DFT results

| Formula | Case | Functional | Remark | Shift of the electron barrier (positive if the effective work function rises) [eV] |
|---|---|---|---|---|
| an N vacancy in a stack of monoclinic HfO2(001) between TiN(111) electrodes | 3.5 Å inside the electrode from interface 1, at a site bonded to 6 Ti, 6.3×10¹³ per cm² | DFT-r2SCAN | one site in one model; only its sign was checked against measurements | 0.01 |
| interstitial O in a stack of monoclinic HfO2(010) between Pt(111) electrodes | 2.9 Å inside the electrode from interface 1, 9.4×10¹³ per cm² | LAK | one site in one model; run without spin; only its sign was checked against measurements | 0.03 |
| F on O's site in a stack of orthorhombic Hf0.5Zr0.5O2 between W(001) electrodes with 6.0 more O per nm² | 1.9 Å from the electrode's outer plane at interface 2, at a site bonded to 1 Hf + 2 W, 7.5×10¹³ per cm² | DFT-PBEsol | one site in one model; only its sign was checked against measurements | -0.03 |
| an O vacancy in a stack of amorphous Al2O3 between TiN(001) electrodes with 5.2 more O per nm² | 3.9 Å from the electrode's outer plane at interface 1, in the amorphous Al2O3, at a site bonded to 3 Al, 8.6×10¹³ per cm² | DFT-r2SCAN | one site in one model; only its sign was checked against measurements | -0.56 |
| O vacancy in a stack of monoclinic ZrO$_{2}$(010) sandwiched between TiN(001) electrodes | 2.0 Å from the electrode's outer plane at interface 1, at a site bonded to 1 Ti + 2 Zr, 9.2×10¹³ per cm² | DFT-r2SCAN | one site in one model; only its sign was checked against measurements | -0.06 |
| interstitial O in a stack of orthorhombic Hf0.5Zr0.5O2 between TiN(111) electrodes with 5.6 more O per nm² | 1.2 Å from the electrode's outer plane at interface 1, 6.3×10¹³ per cm² | LAK | one site in one model; the defect moves or rebonds away from this site; the oxide holds a little charge at the Fermi level; only its sign was checked against measurements | 0.01 |
| O interstitial in an Pt(111)-electroded amorphous ZrO$_{2}$ stack | 3.7 Å inside the electrode from interface 1, 9.9×10¹³ per cm² | DFT-r2SCAN | one site in one model; only its sign was checked against measurements | -0.11 |
| V_O in TaN(001)/a-Al$_{2}$O$_{3}$/TaN(001) with 4.8 additional O/nm² | 4.1 Å from the electrode's outer plane at interface 1, in the amorphous Al2O3, at a site bonded to 3 Al, 8.0×10¹³ per cm² | DFT-HSE06 | one site in one model; includes a wider rearrangement of the stack; only its sign was checked against measurements | -0.06 |
| Al on Ti's site in a stack of amorphous Ta$_{2}$O$_{5}$ between TiN(001) electrodes with 5.2 more O per nm² | in the electrode's outer plane at interface 1, at a site bonded to 5 N + 1 O, 8.6×10¹³ per cm² | DFT-HSE06 | one site in one model; only its sign was checked against measurements | 0.08 |
| substitutional F_O in the a-Al$_{2}$O$_{3}$-based stack between W(110) electrodes, O excess 6.2 nm⁻² | 1.8 Å from the electrode's outer plane at interface 1, at a site bonded to 1 Al + 3 W, 8.8×10¹³ per cm² | DFT-HSE06 | one site in one model; the defect moves or rebonds away from this site; only its sign was checked against measurements | 0.27 |
| Ti$_{3}$AlC(001)/m-HfO$_{2}$(001)/Ti$_{3}$AlC(001) stack with an interstitial H | 4.1 Å inside the electrode from interface 1, 7.5×10¹³ per cm² | DFT-r2SCAN | one site in one model; only its sign was checked against measurements | 0.00 |
| interstitial O in a TaN(001)/a-HfO$_{2}$/TaN(001) stack | 2.1 Å from the electrode's outer plane at interface 1, 8.0×10¹³ per cm² | DFT-r2SCAN | one site in one model; only its sign was checked against measurements | -0.04 |
| N vacancy in a stack of amorphous HfO2 and amorphous SiO2 between TiN(001) electrodes with 1.7 more O per nm² | 4.2 Å inside the electrode from interface 1 (with the amorphous HfO2), at a site bonded to 6 Ti, 8.6×10¹³ per cm² | DFT-PBEsol | one site in one model; only its sign was checked against measurements | -0.01 |
| Al on Hf's site in a stack of monoclinic HfO2(010) between W(110) electrodes | 3.0 Å from the electrode's outer plane at interface 1, at a site bonded to 5 O, 9.4×10¹³ per cm² | DFT-HSE06 | one site in one model; only its sign was checked against measurements | 0.06 |
| interstitial Cl in a stack of amorphous Al$_{2}$O$_{3}$ between Mo(110) electrodes with 6.2 more O per nm² | 2.2 Å from the electrode's outer plane at interface 1, 8.9×10¹³ per cm² | LAK | one site in one model; includes another atom's leaving its site; another form of the defect shifts it differently; only its sign was checked against measurements | 0.37 |
| F on O's site in a stack of amorphous SiO2 between W(110) electrodes with 1.8 more O per nm² | 3.0 Å from the electrode's outer plane at interface 1, at a site bonded to 1 Si + 2 W, 8.8×10¹³ per cm² | DFT-r2SCAN | one site in one model; the defect moves or rebonds away from this site; includes a wider rearrangement of the stack; only its sign was checked against measurements | 0.18 |